Simulation summary

When Fe2PtNi9 (No. 65) is calculated with DFT (PBEsol), the net moment is 0.94 μB/atom.